Calculated properties

chair graphane (CH) was studied in r2SCAN+rVV10, where its mass density equals 1.712 g/cm3, its mean nearest-neighbor separation equals 1.107 angstrom, its cell length a equals 2.526 angstrom, its c lattice constant equals 4.569 angstrom and its average C-site bond length (first coordination sphere) equals 1.107 angstrom. PtLiSi (F-43m) (+2% biaxial strain in the (001) plane) was studied in DFT (PBEsol), where its mass density equals 8.278 g/cm3, its mean nearest-neighbor separation equals 2.467 angstrom, its minimum first-shell coordination distance d_min of Si equals 2.467 angstrom, its longest Si–X distance (X = first-shell neighbor) equals 2.467 angstrom and its strain component in the direction normal to (001) equals -2.662 %. Ge2SbAlS5 (P3m1) was studied in rev-vdW-DF2, where its mass density equals 4.086 g/cm3, its mean nearest-neighbor separation equals 2.585 angstrom, its cell length a equals 3.739 angstrom, its c lattice constant equals 15.25 angstrom and its average S-site bond length (first coordination sphere) equals 2.667 angstrom. Within DFT (PBEsol), Zr3Nb2WN6 (Cmmm) is found to have a mass density of 9.147 g/cm3, a mean nearest-neighbor separation of 2.213 angstrom, a cell length a of 4.439 angstrom, a cell length b of 13.34 angstrom, a c lattice constant of 4.459 angstrom and a mean distance d_avg of the 6 nearest atoms from the Zr site of 2.224 angstrom. Within PBE+D3(BJ), TiReS₄ (P-6m2) is found to have a mass density of 5.684 g/cm3, a mean nearest-neighbor separation of 2.404 angstrom, a cell length a of 3.258 angstrom, a c lattice constant of 11.51 angstrom and a mean distance d_avg of the 6 nearest atoms from the Ti site of 2.414 angstrom. AlBiO₄ (I-4) was studied in DFT (PBEsol), where its mass density equals 4.257 g/cm3, its mean nearest-neighbor separation equals 1.804 angstrom, its cell length a equals 5.528 angstrom, its c lattice constant equals 7.658 angstrom and its mean distance d_avg of the 4 nearest atoms from the Bi site equals 2.001 angstrom. In the lab, Nb (Im-3m) shows a density of 8.57 g/cm³ (at STP). Within DFT (PBE), hexagonal close-packed Nb is found to have a mass density of 8.289 g/cm3, a mean nearest-neighbor separation of 2.867 angstrom, a cell length a of 2.867 angstrom, a c lattice constant of 5.228 angstrom and a mean distance d_avg of the 12 nearest atoms from the Nb site of 2.981 angstrom. YSc₂Al₂As₅ (R3m) was studied in DFT (PBE), where its mass density equals 4.883 g/cm3, its mean nearest-neighbor separation equals 2.700 angstrom, its cell length a equals 3.870 angstrom, its c lattice constant equals 47.78 angstrom and its mean distance d_avg of the 6 nearest atoms from the As site equals 2.746 angstrom. Within DFT (PBE), Na2MnZnBi2 (P-4m2) is found to have a mass density of 6.156 g/cm3, a mean nearest-neighbor separation of 3.013 angstrom, a cell length a of 4.526 angstrom, a c lattice constant of 7.695 angstrom and a mean distance d_avg of the 4 nearest atoms from the Bi site of 2.866 angstrom. MgSnN₂ (P3m1) was studied in DFT (r2SCAN), where its mass density equals 5.062 g/cm3, its mean nearest-neighbor separation equals 2.046 angstrom, its cell length a equals 3.422 angstrom, its c lattice constant equals 5.532 angstrom and its average Sn-site bond length (first coordination sphere) equals 1.995 angstrom. WNbC (P3m1) was studied in DFT (PBEsol), where its mass density equals 12.32 g/cm3, its mean nearest-neighbor separation equals 2.131 angstrom, its cell length a equals 3.075 angstrom, its c lattice constant equals 4.753 angstrom and its mean distance d_avg of the 3 nearest atoms from the W site equals 2.114 angstrom. As measured, In2O3 (R-3c) has a density of 7.311 g/cm³ (hexagonal) and a = 5.487, c = 14.51 Å (α, corundum). corundum-type In₂O₃ was studied in DFT (PBEsol), where its mass density equals 7.209 g/cm3, its mean nearest-neighbor separation equals 2.133 angstrom, its cell length a equals 5.518 angstrom, its c lattice constant equals 14.55 angstrom and its mean distance d_avg of the 6 nearest atoms from the In site equals 2.197 angstrom. Within rev-vdW-DF2, B₂NSb (P-6m2) is found to have a mass density of 4.240 g/cm3, a mean nearest-neighbor separation of 1.941 angstrom, a cell length a of 3.363 angstrom, a c lattice constant of 6.295 angstrom and a mean distance d_avg of the 3 nearest atoms from the Sb site of 1.941 angstrom. Within PBE+D3(BJ), WReS3Se (P3m1) is found to have a mass density of 8.421 g/cm3, a mean nearest-neighbor separation of 2.420 angstrom, a cell length a of 3.211 angstrom, a c lattice constant of 12.04 angstrom and a mean distance d_avg of the 6 nearest atoms from the W site of 2.472 angstrom. Experimentally, GaS (P63/mmc) has a density of 3.86 g/cm³ (hexagonal (lamellar)) and a = 3.59, c = 15.49 Å (hexagonal, layered). β-GaS was studied in PBE+D3(BJ), where its mass density equals 3.936 g/cm3, its mean nearest-neighbor separation equals 2.340 angstrom, its cell length a equals 3.587 angstrom, its c lattice constant equals 15.42 angstrom and its mean distance d_avg of the 3 nearest atoms from the S site equals 2.340 angstrom. In the lab, HfAl (Bf type, Cmcm) shows a density of 8.97 g/cm³ (powder, directly measured density). Within DFT (PBE), HfAl (P-6m2) is found to have a mass density of 8.679 g/cm3, a mean nearest-neighbor separation of 2.997 angstrom, a cell length a of 3.063 angstrom, a c lattice constant of 4.839 angstrom and a mean distance d_avg of the 12 nearest atoms from the Hf site of 3.030 angstrom. Cu2AsBr (R3m) was studied in DFT (LDA), where its mass density equals 6.115 g/cm3, its mean nearest-neighbor separation equals 2.302 angstrom, its cell length a equals 3.525 angstrom and its average Cu-site bond length (first coordination sphere) equals 2.364 angstrom. Within DFT (r2SCAN), W₇Ta (C2/m) is found to have a mass density of 18.91 g/cm3, a mean nearest-neighbor separation of 2.745 angstrom, a cell length a of 5.514 angstrom, a cell length b of 9.010 angstrom, an interaxial angle β in the conventional cell of 109.4 ° and a mean distance d_avg of the 8 nearest atoms from the Ta site of 2.763 angstrom. Within PBE+D3(BJ), NbSSe (R3m) is found to have a mass density of 5.696 g/cm3, a mean nearest-neighbor separation of 2.507 angstrom, a cell length a of 3.359 angstrom, a c lattice constant of 18.25 angstrom and a mean distance d_avg of the 6 nearest atoms from the Nb site of 2.531 angstrom. RuAsN (Pmn2₁) was studied in DFT (PBEsol), where its mass density equals 8.547 g/cm3, its mean nearest-neighbor separation equals 1.968 angstrom, its cell length a equals 2.825 angstrom, its cell length b equals 5.573 angstrom, its c lattice constant equals 4.689 angstrom and its mean distance d_avg of the 4 nearest atoms from the N site equals 2.042 angstrom. In2GaAlAs4 (P-42m) was studied in DFT (PBE), where its mass density equals 4.911 g/cm3, its mean nearest-neighbor separation equals 2.544 angstrom, its cell length a equals 5.948 angstrom, its c lattice constant equals 5.983 angstrom and its mean distance d_avg of the 4 nearest atoms from the As site equals 2.583 angstrom. When ScMn2 (P63/mmc) is measured, a = 5.033, c = 8.278 Å (MgZn2 type (C14)). ScMn2 (P63/mmc) was studied in DFT (LDA), where its mass density equals 6.635 g/cm3, its mean nearest-neighbor separation equals 2.498 angstrom, its cell length a equals 4.775 angstrom, its c lattice constant equals 7.851 angstrom and its mean distance d_avg of the 16 nearest atoms from the Sc site equals 2.834 angstrom. Within DFT (PBEsol), HfGeSi4N8 (F-43m) is found to have a mass density of 6.013 g/cm3, a mean nearest-neighbor separation of 1.897 angstrom, a cell length a of 8.068 angstrom and a mean distance d_avg of the 4 nearest atoms from the Hf site of 1.978 angstrom. Within DFT (PBEsol), SnHfN₂ (Ima2) is found to have a mass density of 8.139 g/cm3, a mean nearest-neighbor separation of 2.078 angstrom, a cell length a of 5.977 angstrom, a cell length b of 8.013 angstrom, a c lattice constant of 5.541 angstrom and a mean distance d_avg of the 4 nearest atoms from the Hf site of 2.049 angstrom.